Relaxed structures from a DFT study of Si on C's site near the interface of nitrided SiO2 on the polar faces of 4H-SiC

They can include metastable forms and reference structures, such as a clean host or a free molecule. Learned potentials proposed many of the starting structures, and made any amorphous part.

A periodic cell (C82H3N13O62Si123, charge -3, net moment 1 μB), relaxed in r2SCAN:
283
Lattice="11.0972 0 0 -0.4268 11.089 0 -0.4669 -0.38 26.8402" pbc="T T T"
O 5.434 5.558 0.281
C 7.973 0.685 0.553
N 7.967 5.909 0.64
C 1.951 2.005 0.731
C 3.352 7.286 0.701
C 0.315 7.95 0.679
C 10.095 2.917 0.793
C 1.228 5.061 0.872
N 8.382 8.876 0.873
N 5.381 9.683 0.894
N 10.536 10.948 0.917
N 4.939 1.331 0.973
N 7.01 3.44 0.959
N 2.441 10.249 0.96
N 3.974 4.044 1.121
Si 5.084 7.972 1.241
Si 9.72 1.136 1.306
Si 8.715 4.311 1.337
Si 2.027 8.527 1.314
Si 10.078 9.249 1.314
Si 7.107 10.032 1.263
Si 1.536 0.29 1.37
Si 6.645 1.816 1.377
Si 0.719 3.357 1.421
Si 5.66 4.434 1.389
Si 2.929 5.462 1.425
Si 4.098 10.765 1.415
Si 3.63 2.438 1.461
Si -0.249 6.255 1.525
Si 8.617 7.197 1.564
C 9.669 1.131 3.216
C 5.827 4.793 3.238
C 5.014 7.766 3.183
C 1.999 8.479 3.232
C 10.13 9.242 3.245
C 7.127 10.018 3.202
C 1.566 0.358 3.271
C 6.685 1.811 3.27
C 3.671 2.516 3.345
C 0.722 3.329 3.295
C 8.791 4.11 3.261
C 2.878 5.549 3.304
C 7.989 7.056 3.34
C 4.123 10.707 3.301
C -0.091 6.288 3.395
Si 6.266 0.108 3.904
Si 0.285 1.596 3.882
Si 8.386 2.365 3.856
Si 5.402 3.052 3.904
Si 2.433 3.812 3.92
Si 10.517 4.571 3.896
Si 7.529 5.324 3.883
Si 4.583 6.045 3.862
Si 1.597 6.771 3.919
Si 9.711 7.527 3.918
Si 6.709 8.279 3.855
Si 3.712 8.975 3.865
Si 0.719 9.72 3.883
Si 8.839 10.481 3.851
Si 3.262 0.82 3.951
C 6.267 0.118 5.807
C 3.277 0.842 5.836
C 0.293 1.592 5.785
C 8.403 2.34 5.775
C 5.421 3.078 5.797
C 2.434 3.821 5.811
C 10.532 4.552 5.801
C 7.54 5.309 5.791
C 4.581 6.046 5.777
C 1.595 6.777 5.821
C 9.691 7.528 5.825
C 6.691 8.272 5.778
C 3.71 8.979 5.785
C 0.727 9.717 5.791
C 8.83 10.469 5.768
Si 1.567 0.351 6.416
Si 9.68 1.101 6.391
Si 6.703 1.846 6.411
Si 3.714 2.583 6.417
Si 0.719 3.325 6.404
Si 8.821 4.073 6.395
Si 5.847 4.812 6.412
Si 2.877 5.549 6.414
Si -0.13 6.288 6.41
Si 7.976 7.035 6.408
Si 4.997 7.763 6.41
Si 2.007 8.494 6.429
Si 10.113 9.243 6.418
Si 7.126 9.981 6.41
Si 4.136 10.703 6.428
C 1.575 0.354 8.3
C 9.684 1.097 8.282
C 6.702 1.852 8.309
C 3.727 2.591 8.303
C 0.73 3.326 8.293
C 8.822 4.077 8.283
C 5.843 4.809 8.313
C 2.878 5.548 8.305
C -0.132 6.292 8.3
C 7.977 7.03 8.318
C 4.991 7.762 8.313
C 2.003 8.5 8.331
C 10.116 9.252 8.32
C 7.125 9.98 8.31
C 4.137 10.71 8.328
Si -0.124 -0.114 8.949
Si 7.981 0.617 8.935
Si 4.994 1.354 8.943
Si 2.024 2.073 8.9
Si 10.092 2.831 8.875
Si 7.128 3.583 8.935
Si 1.162 5.078 8.902
Si 9.266 5.793 8.934
Si 6.271 6.533 8.944
Si 8.41 8.759 8.943
Si 4.143 4.315 8.954
Si 3.287 7.268 8.959
Si 0.289 8.01 8.955
Si 5.42 9.48 8.951
Si 2.424 10.221 8.963
C 10.09 2.832 10.731
C 7.983 0.622 10.831
C 4.992 1.359 10.839
C 2.038 2.068 10.764
C 7.137 3.59 10.835
C 1.164 5.091 10.773
C 9.271 5.793 10.844
C 6.275 6.537 10.848
C 8.414 8.771 10.844
C -0.11 -0.099 10.857
C 4.147 4.319 10.868
C 3.281 7.263 10.866
C 0.279 8.012 10.868
C 5.414 9.475 10.856
C 2.421 10.217 10.871
Si 0.73 3.323 11.199
Si 9.701 1.144 11.449
Si 6.701 1.864 11.443
Si 7.992 7.039 11.443
Si 1.601 0.396 11.521
Si 3.697 2.587 11.477
Si 8.867 4.052 11.45
Si 5.864 4.812 11.481
Si 2.842 5.534 11.5
Si -0.116 6.267 11.498
Si 4.984 7.744 11.494
Si 1.986 8.487 11.492
Si 10.12 9.277 11.482
Si 7.118 9.993 11.458
Si 4.134 10.72 11.468
C 0.733 3.301 12.93
C 9.71 1.167 13.337
C 6.678 1.877 13.318
C 8.002 7.052 13.316
C 3.688 2.606 13.386
C 8.901 4.046 13.373
C 5.906 4.825 13.405
C 2.828 5.502 13.43
C 4.972 7.715 13.422
C 1.969 8.483 13.386
C 10.116 9.31 13.401
C 7.115 10.002 13.352
C 4.143 10.701 13.363
C 1.603 0.412 13.494
C -0.124 6.248 13.452
Si 6.254 0.152 13.948
Si 8.404 2.352 13.915
Si 2.221 3.734 13.943
Si -0.371 4.375 13.932
Si 7.665 5.323 13.934
Si 3.689 8.978 13.93
Si 3.335 0.882 13.993
Si 0.348 1.799 13.99
Si 5.416 3.121 13.991
Si 9.687 7.578 13.956
Si 6.701 8.259 13.974
Si 8.81 10.557 13.958
Si 4.55 5.959 14.053
Si 1.572 6.728 14.074
Si 0.721 9.756 14.077
C 0.747 3.311 15.252
H 6.713 8.25 15.458
O 3.634 0.961 15.635
O 8.377 2.195 15.567
O 7.949 5.452 15.56
O 3.504 8.929 15.562
O 8.538 10.731 15.601
N 6.297 0.404 15.701
O 4.563 5.694 15.708
N 9.525 7.77 15.679
N 5.38 3.103 15.765
N 0.753 9.431 15.836
N 1.639 6.794 15.871
Si 7.917 0.761 16.191
Si 5.05 1.46 16.285
H 0.735 3.303 16.344
Si 2.145 8.434 16.293
Si 8.988 6.326 16.439
Si 5.011 4.5 16.728
Si -0.603 8.774 16.7
O 10.347 5.453 16.765
Si 0.623 6.258 17.179
O 6.107 5.192 17.732
O 8.205 6.806 17.746
O 0.056 7.693 17.738
O 7.911 0.898 17.776
O 3.92 3.937 17.84
O 2.613 8.438 17.827
O 9.764 9.678 17.835
O 4.894 1.507 17.908
Si 6.863 6.379 18.519
O 1.207 5.667 18.602
Si 3.995 2.587 18.742
O 5.95 7.71 18.703
O 0.276 0.657 18.809
O 2.504 2.004 18.96
Si 10.009 10.475 19.21
Si 7.626 0.421 19.279
O 6.023 10.383 19.334
Si 2.475 8.872 19.359
O 2.07 10.438 19.379
Si 1.71 0.756 19.561
O 9.002 -0.232 19.775
Si 5.539 8.877 19.754
O 7.433 5.851 19.932
O 10.153 6.226 20.013
Si 0.695 6.388 20.003
O 3.95 8.812 20.01
O 7.444 1.778 20.137
O 1.447 7.848 20.096
O 4.634 2.784 20.204
O -0.383 9.828 20.559
Si 8.827 5.583 20.714
O 8.913 3.958 20.884
O 1.387 0.897 21.154
O 6.242 8.5 21.152
Si 7.914 2.761 21.352
O 1.14 5.661 21.383
Si 5.121 2.599 21.733
Si 0.189 10.707 21.829
O 6.522 3.407 21.895
O 5.481 1.068 22.142
O 8.697 6.309 22.137
O 7.56 10.544 22.113
O 8.667 1.911 22.506
Si 6.631 9.288 22.496
O 3.94 3.036 22.717
O 10.496 0.078 22.759
O 1.25 9.951 22.785
Si 8.947 0.392 23.011
Si 1.239 5.778 22.997
O 5.339 9.842 23.274
O 6.462 5.861 23.417
Si 7.823 6.732 23.409
O 2.15 7.019 23.448
O 7.469 8.298 23.413
Si 5.291 0.268 23.546
O 1.895 4.41 23.504
O -0.172 5.976 23.73
O 3.721 0.258 23.822
Si 3.233 3.69 24.018
Si 2.028 10.413 24.148
O 4.511 7.383 24.308
O 8.579 0.027 24.553
O 4.335 4.741 24.55
Si 5.357 6.018 24.602
Si 2.96 7.572 24.731
O 6.125 0.909 24.787
O 8.643 6.585 24.768
O 2.56 9.114 24.916
O 1.5 0.219 25.071
O 2.674 2.608 25.091
Si 10.112 6.045 25.135
O -0.024 2.272 25.191
O 8.274 2.366 25.325
Si 7.586 0.883 25.552
O 9.848 4.505 25.56
Si 1.431 1.719 25.706
Si 9.721 2.916 25.864
O 2.682 6.74 26.088
O -0.248 7.145 26.089
H 0.779 4.709 26.621
Si 6.121 6.256 26.777

A periodic cell (C82H3N13O62Si123, charge -2), relaxed in r2SCAN:
283
Lattice="11.0972 0 0 -0.4268 11.089 0 -0.4669 -0.38 26.8402" pbc="T T T"
O 5.433 5.563 0.29
C 7.972 0.684 0.555
N 7.969 5.904 0.646
C 1.949 2.006 0.733
C 3.353 7.287 0.701
C 0.314 7.95 0.679
C 10.092 2.921 0.795
C 1.229 5.062 0.875
N 8.382 8.873 0.876
N 5.381 9.682 0.897
N 10.534 10.95 0.92
N 4.938 1.33 0.976
N 7.008 3.439 0.963
N 2.44 10.25 0.964
N 3.973 4.044 1.124
Si 5.086 7.97 1.238
Si 9.717 1.137 1.304
Si 8.707 4.306 1.336
Si 2.026 8.528 1.312
Si 10.077 9.25 1.313
Si 7.106 10.03 1.261
Si 1.535 0.291 1.369
Si 6.643 1.814 1.376
Si 0.717 3.357 1.42
Si 5.658 4.433 1.39
Si 2.93 5.463 1.424
Si 4.098 10.764 1.413
Si 3.628 2.438 1.46
Si -0.245 6.255 1.526
Si 8.619 7.195 1.567
C 9.668 1.132 3.219
C 5.826 4.792 3.242
C 5.013 7.766 3.186
C 1.999 8.48 3.234
C 10.129 9.244 3.247
C 7.126 10.018 3.204
C 1.565 0.359 3.274
C 6.684 1.811 3.272
C 3.67 2.517 3.349
C 0.721 3.329 3.297
C 8.79 4.111 3.263
C 2.878 5.549 3.307
C 7.987 7.056 3.343
C 4.122 10.707 3.303
C -0.091 6.289 3.399
Si 8.838 10.481 3.848
Si 6.265 0.108 3.902
Si 3.261 0.819 3.948
Si 0.284 1.596 3.88
Si 8.385 2.365 3.853
Si 5.401 3.052 3.902
Si 2.432 3.813 3.918
Si 10.517 4.571 3.893
Si 7.527 5.324 3.881
Si 4.583 6.046 3.859
Si 1.597 6.773 3.917
Si 9.71 7.528 3.911
Si 6.707 8.279 3.853
Si 3.711 8.975 3.862
Si 0.718 9.72 3.881
C 6.266 0.118 5.81
C 3.276 0.842 5.838
C 0.292 1.593 5.789
C 8.401 2.34 5.777
C 5.42 3.078 5.8
C 2.433 3.821 5.814
C 10.531 4.552 5.804
C 7.539 5.309 5.793
C 4.581 6.047 5.78
C 1.595 6.779 5.824
C 9.689 7.528 5.824
C 6.689 8.274 5.783
C 3.709 8.98 5.789
C 0.726 9.717 5.794
C 8.828 10.469 5.771
Si 1.566 0.35 6.41
Si 9.677 1.101 6.385
Si 6.702 1.846 6.407
Si 3.713 2.583 6.411
Si 0.718 3.326 6.401
Si 8.819 4.073 6.388
Si 5.846 4.812 6.408
Si 2.877 5.551 6.408
Si -0.132 6.29 6.401
Si 7.975 7.036 6.402
Si 4.995 7.764 6.408
Si 2.007 8.495 6.426
Si 10.111 9.242 6.413
Si 7.124 9.982 6.409
Si 4.135 10.703 6.424
C 1.574 0.353 8.3
C 9.682 1.096 8.282
C 6.701 1.851 8.314
C 3.727 2.591 8.303
C 0.729 3.326 8.3
C 8.819 4.078 8.282
C 5.842 4.81 8.315
C 2.878 5.55 8.304
C -0.135 6.295 8.298
C 7.975 7.031 8.319
C 4.989 7.763 8.319
C 2.003 8.501 8.339
C 10.115 9.252 8.323
C 7.123 9.982 8.318
C 4.135 10.71 8.332
Si -0.126 -0.114 8.938
Si 7.981 0.619 8.933
Si 4.993 1.354 8.938
Si 2.027 2.07 8.889
Si 10.086 2.83 8.864
Si 7.126 3.583 8.93
Si 4.142 4.316 8.946
Si 1.161 5.084 8.888
Si 9.264 5.794 8.925
Si 6.27 6.534 8.941
Si 8.408 8.758 8.939
Si 5.418 9.48 8.949
Si 3.286 7.267 8.956
Si 0.287 8.01 8.95
Si 2.423 10.224 8.959
C 10.083 2.829 10.725
C 7.985 0.626 10.842
C 4.99 1.358 10.845
C 2.042 2.062 10.76
C 7.135 3.589 10.838
C 1.164 5.098 10.761
C 9.269 5.793 10.842
C 6.273 6.536 10.85
C 8.412 8.77 10.846
C -0.114 -0.103 10.854
C 4.146 4.32 10.867
C 3.278 7.262 10.875
C 0.277 8.01 10.872
C 5.412 9.475 10.86
C 2.42 10.222 10.881
Si 0.729 3.327 11.156
Si 9.705 1.138 11.441
Si 6.697 1.866 11.444
Si 8.862 4.058 11.437
Si 7.988 7.039 11.44
Si 1.586 0.388 11.504
Si 3.703 2.593 11.465
Si 5.864 4.814 11.48
Si 2.844 5.533 11.491
Si -0.122 6.269 11.488
Si 4.985 7.743 11.496
Si 1.982 8.488 11.492
Si 10.115 9.274 11.48
Si 7.118 9.991 11.459
Si 4.138 10.719 11.466
C 0.733 3.322 12.886
C 9.724 1.167 13.348
C 6.683 1.88 13.321
C 7.999 7.052 13.314
C 3.688 2.607 13.384
C 8.901 4.046 13.366
C 5.905 4.828 13.405
C 2.825 5.498 13.439
C 4.968 7.718 13.427
C 1.968 8.482 13.384
C 10.112 9.309 13.399
C 7.11 10.004 13.355
C 4.136 10.709 13.365
C 1.591 0.413 13.507
C -0.127 6.248 13.455
Si 0.356 1.834 13.909
Si 8.406 2.356 13.931
Si 2.212 3.732 13.899
Si -0.375 4.378 13.907
Si 7.664 5.326 13.934
Si 3.685 8.98 13.936
Si 6.255 0.156 13.954
Si 3.333 0.884 14.015
Si 5.423 3.125 13.996
Si 9.679 7.578 13.962
Si 6.699 8.258 13.98
Si 8.803 10.55 13.957
Si 4.551 5.96 14.06
Si 1.569 6.731 14.088
Si 0.718 9.742 14.077
C 0.733 3.297 15.208
H 6.713 8.25 15.463
O 3.638 0.969 15.645
O 8.388 2.195 15.575
O 7.961 5.446 15.554
O 3.493 8.946 15.564
O 8.553 10.74 15.598
N 6.301 0.408 15.703
O 4.551 5.683 15.707
N 9.515 7.773 15.679
N 5.38 3.106 15.764
N 0.74 9.434 15.832
N 1.641 6.801 15.872
Si 7.922 0.759 16.203
Si 5.059 1.465 16.3
H 0.718 3.273 16.298
Si 2.138 8.446 16.303
Si 8.993 6.321 16.441
Si 5.015 4.501 16.739
O 10.364 5.449 16.729
Si -0.615 8.775 16.706
Si 0.626 6.261 17.185
O 6.115 5.197 17.726
O 0.047 7.691 17.733
O 7.913 0.893 17.782
O 3.922 3.934 17.84
O 8.22 6.789 17.752
O 2.602 8.449 17.831
O 9.755 9.68 17.836
O 4.905 1.513 17.916
Si 6.872 6.377 18.529
O 1.206 5.666 18.601
O 5.968 7.713 18.699
O 0.293 0.643 18.796
Si 4 2.589 18.757
O 2.511 2 18.961
Si 10.016 10.475 19.215
Si 7.631 0.423 19.295
O 6.031 10.381 19.337
Si 2.48 8.871 19.371
O 2.087 10.439 19.396
Si 1.718 0.752 19.569
O 9.013 -0.221 19.78
Si 5.551 8.873 19.758
O 7.437 5.841 19.936
O 10.156 6.221 20.012
Si 0.697 6.382 20.014
O 3.96 8.797 20.003
O 7.447 1.785 20.139
O 1.449 7.842 20.094
O 4.641 2.794 20.211
O -0.374 9.824 20.557
Si 8.832 5.581 20.724
O 8.919 3.958 20.896
O 1.379 0.9 21.156
O 6.251 8.494 21.154
Si 7.918 2.762 21.362
O 1.145 5.655 21.387
Si 5.125 2.602 21.743
Si 0.19 10.703 21.834
O 6.527 3.409 21.904
O 5.482 1.069 22.142
O 8.7 6.321 22.138
O 7.558 10.542 22.113
O 8.671 1.906 22.51
Si 6.631 9.286 22.501
O 3.94 3.037 22.722
O 10.495 0.067 22.76
O 1.256 9.949 22.784
Si 8.947 0.387 23.014
Si 1.242 5.775 23.004
O 5.333 9.84 23.269
O 6.464 5.86 23.416
Si 7.824 6.735 23.413
O 2.152 7.018 23.449
O 7.467 8.3 23.423
Si 5.289 0.266 23.546
O 1.896 4.409 23.513
O -0.171 5.975 23.733
O 3.719 0.26 23.822
Si 3.235 3.688 24.025
Si 2.03 10.412 24.151
O 4.514 7.38 24.315
O 8.58 0.023 24.555
O 4.339 4.737 24.558
Si 5.36 6.014 24.601
Si 2.962 7.572 24.732
O 6.124 0.904 24.788
O 8.643 6.583 24.773
O 2.564 9.113 24.919
O 1.499 0.216 25.074
O 2.676 2.606 25.097
Si 10.113 6.044 25.136
O -0.026 2.27 25.193
O 8.272 2.364 25.328
Si 7.585 0.88 25.55
O 9.848 4.505 25.567
Si 1.43 1.717 25.705
Si 9.72 2.916 25.863
O 2.68 6.739 26.09
O -0.247 7.146 26.092
H 0.778 4.709 26.625
Si 6.125 6.252 26.775

A periodic cell (C82H3N13O62Si123, charge -2), relaxed in r2SCAN:
283
Lattice="11.0972 0 0 -0.4268 11.089 0 -0.4669 -0.38 26.8402" pbc="T T T"
Si 6.523 6.571 0.477
C 7.975 0.736 0.57
C 2.026 2.057 0.727
C 3.271 7.305 0.711
C 0.253 7.964 0.657
C 10.151 2.887 0.818
N 8.374 8.985 0.849
C 1.229 5.062 0.889
N 5.36 9.69 0.886
N 10.564 10.967 0.927
N 4.991 1.404 0.954
N 7.109 3.536 1.006
N 4.157 4.247 0.986
N 9.362 5.66 0.982
N 2.442 10.28 0.957
Si 9.749 1.11 1.324
Si 4.961 7.995 1.285
Si 1.98 8.565 1.292
Si 10.037 9.242 1.333
Si 7.09 10.072 1.26
Si 1.559 0.329 1.383
Si 6.682 1.883 1.388
Si 3.733 2.584 1.391
Si 0.767 3.339 1.437
Si 8.803 4.074 1.446
Si 2.946 5.518 1.436
Si 4.106 10.815 1.399
Si 5.826 4.672 1.462
Si -0.17 6.285 1.493
Si 8.448 7.191 1.46
C 9.672 1.131 3.234
C 4.975 7.797 3.209
C 1.978 8.503 3.22
C 10.126 9.27 3.25
C 7.113 10.036 3.205
C 1.577 0.386 3.275
C 6.697 1.844 3.282
C 3.699 2.591 3.293
C 0.742 3.331 3.309
C 8.826 4.074 3.32
C 5.843 4.799 3.33
C 2.887 5.568 3.307
C -0.101 6.278 3.346
C 7.951 7.046 3.321
C 4.123 10.749 3.288
Si 9.68 7.54 3.818
Si 6.697 8.286 3.846
Si 6.266 0.132 3.9
Si 3.272 0.876 3.914
Si 0.289 1.6 3.89
Si 8.401 2.346 3.898
Si 5.416 3.079 3.921
Si 2.445 3.838 3.921
Si 10.546 4.567 3.925
Si 7.547 5.336 3.911
Si 4.591 6.071 3.892
Si 1.59 6.789 3.906
Si 3.691 9.013 3.865
Si 0.708 9.75 3.881
Si 8.834 10.485 3.857
C 6.268 0.137 5.808
C 3.283 0.878 5.814
C 0.295 1.609 5.794
C 8.408 2.347 5.803
C 5.426 3.088 5.816
C 2.444 3.839 5.814
C 10.546 4.569 5.816
C 7.557 5.317 5.81
C 4.583 6.067 5.797
C 1.593 6.798 5.81
C 9.694 7.538 5.783
C 6.692 8.288 5.778
C 3.704 9.009 5.787
C 0.73 9.738 5.791
C 8.83 10.48 5.774
Si 1.574 0.37 6.403
Si 9.685 1.107 6.397
Si 6.704 1.857 6.423
Si 3.721 2.603 6.419
Si 0.73 3.338 6.408
Si 8.83 4.084 6.404
Si 5.854 4.826 6.415
Si 2.877 5.571 6.41
Si -0.134 6.314 6.396
Si 7.988 7.053 6.392
Si 4.997 7.789 6.409
Si 2.006 8.516 6.423
Si 10.114 9.247 6.398
Si 7.125 9.995 6.408
Si 4.135 10.73 6.418
C 1.58 0.367 8.295
C 9.687 1.106 8.289
C 6.704 1.863 8.324
C 3.728 2.606 8.307
C 0.734 3.338 8.303
C 8.826 4.09 8.292
C 5.846 4.824 8.318
C 2.877 5.566 8.303
C -0.133 6.31 8.293
C 7.981 7.046 8.313
C 4.991 7.78 8.317
C 2.004 8.513 8.336
C 10.117 9.261 8.314
C 7.125 9.996 8.317
C 4.136 10.729 8.326
Si -0.121 -0.106 8.935
Si 7.985 0.629 8.938
Si 4.995 1.369 8.942
Si 2.03 2.082 8.892
Si 10.091 2.84 8.871
Si 7.13 3.596 8.936
Si 4.143 4.331 8.947
Si 1.161 5.099 8.889
Si 9.266 5.809 8.926
Si 6.274 6.55 8.938
Si 0.289 8.023 8.949
Si 8.412 8.771 8.936
Si 5.419 9.496 8.947
Si 3.288 7.282 8.955
Si 2.426 10.237 8.956
C 10.085 2.838 10.729
C 7.987 0.635 10.845
C 4.991 1.369 10.846
C 2.041 2.072 10.761
C 7.136 3.601 10.841
C 1.163 5.109 10.76
C 9.27 5.803 10.842
C 6.275 6.548 10.847
C 8.414 8.78 10.843
C -0.112 -0.095 10.851
C 4.145 4.331 10.865
C 3.279 7.273 10.872
C 0.278 8.021 10.87
C 5.413 9.486 10.857
C 2.421 10.232 10.877
Si 0.73 3.338 11.159
Si 9.707 1.147 11.443
Si 6.699 1.876 11.445
Si 8.863 4.067 11.441
Si 7.989 7.05 11.439
Si 1.587 0.397 11.504
Si 3.702 2.603 11.464
Si 5.863 4.826 11.479
Si 2.844 5.544 11.489
Si -0.123 6.28 11.488
Si 4.985 7.753 11.495
Si 1.983 8.498 11.489
Si 10.116 9.282 11.479
Si 7.12 10 11.457
Si 4.138 10.728 11.464
C 0.732 3.331 12.887
C 6.683 1.885 13.32
C 7.997 7.06 13.312
C 9.724 1.174 13.35
C 3.686 2.614 13.38
C 8.899 4.053 13.371
C 5.902 4.834 13.403
C 2.822 5.506 13.433
C 4.967 7.724 13.425
C 1.967 8.49 13.382
C 10.112 9.316 13.398
C 7.111 10.009 13.352
C 4.136 10.714 13.36
C 1.589 0.419 13.503
C -0.13 6.256 13.452
Si 6.255 0.159 13.947
Si 0.357 1.84 13.911
Si 8.405 2.361 13.935
Si 2.212 3.74 13.898
Si -0.376 4.387 13.909
Si 7.659 5.333 13.931
Si 3.684 8.986 13.934
Si 3.33 0.889 14.004
Si 5.421 3.129 13.991
Si 9.676 7.586 13.96
Si 6.697 8.265 13.979
Si 8.804 10.556 13.956
Si 4.548 5.965 14.056
Si 1.567 6.737 14.08
Si 0.717 9.749 14.076
C 0.735 3.305 15.209
H 6.71 8.257 15.462
O 3.631 0.966 15.634
O 8.383 2.193 15.581
O 7.944 5.457 15.552
O 3.491 8.947 15.562
O 8.552 10.74 15.599
N 6.3 0.403 15.695
O 4.535 5.675 15.702
N 9.507 7.783 15.678
N 5.376 3.1 15.758
N 0.74 9.436 15.832
N 1.634 6.802 15.863
Si 7.918 0.755 16.204
Si 5.054 1.456 16.285
H 0.721 3.28 16.299
Si 2.137 8.443 16.299
Si 8.976 6.333 16.438
Si 5 4.49 16.731
O 10.346 5.454 16.716
Si -0.617 8.779 16.705
Si 0.614 6.258 17.168
O 6.099 5.187 17.714
O 8.196 6.797 17.748
O 0.039 7.686 17.727
O 7.901 0.872 17.785
O 3.91 3.913 17.831
O 2.604 8.428 17.827
O 9.763 9.683 17.842
O 4.89 1.487 17.898
Si 6.852 6.363 18.522
O 1.19 5.654 18.58
Si 3.986 2.561 18.736
O 5.937 7.688 18.717
O 0.26 0.653 18.837
O 2.496 1.982 18.958
Si 9.999 10.465 19.233
Si 7.607 0.387 19.291
O 6.004 10.351 19.336
Si 2.46 8.853 19.364
O 2.057 10.42 19.373
Si 1.704 0.738 19.577
O 8.982 -0.265 19.787
Si 5.524 8.849 19.775
O 7.417 5.803 19.918
O 10.13 6.175 19.991
Si 0.669 6.366 19.988
O 3.932 8.781 20.02
O 1.417 7.83 20.078
O 7.414 1.736 20.153
O 4.653 2.739 20.18
O -0.389 9.814 20.574
Si 8.807 5.532 20.705
O 8.874 3.908 20.888
O 1.402 0.868 21.174
O 6.23 8.476 21.17
Si 7.882 2.713 21.374
O 1.124 5.646 21.36
Si 5.085 2.52 21.72
Si 0.194 10.682 21.85
O 6.48 3.331 21.931
O 5.439 0.993 22.146
O 8.676 6.255 22.124
O 7.585 10.478 22.152
O 8.646 1.865 22.52
Si 6.643 9.23 22.53
O 3.832 2.94 22.628
O 10.508 0.064 22.78
O 1.252 9.91 22.797
Si 8.955 0.356 23.037
Si 1.208 5.737 22.976
O 6.359 5.822 23.254
O 5.357 9.788 23.319
O 1.724 4.286 23.437
Si 7.761 6.634 23.385
O 2.263 6.86 23.437
O 7.462 8.213 23.436
Si 5.292 0.211 23.569
O -0.169 6.093 23.71
O 3.728 0.177 23.879
Si 3.089 3.585 23.908
Si 2.029 10.331 24.174
O 4.161 4.668 24.426
Si 5.268 5.836 24.45
O 4.553 7.293 24.451
O 8.589 0.017 24.584
O 8.571 6.391 24.739
O 6.133 0.896 24.782
Si 2.974 7.472 24.751
O 2.542 9.004 24.907
O 2.613 2.526 25.028
O 1.512 0.116 25.13
Si 10.084 6.002 25.103
O -0.071 2.103 25.211
O 8.272 2.368 25.357
O 10.028 4.415 25.43
Si 7.587 0.881 25.561
Si 1.412 1.636 25.704
O 6.139 5.689 25.765
Si 9.741 2.883 25.857
O 2.632 6.66 26.11
O -0.335 7.136 26.08
H 0.798 4.689 26.638
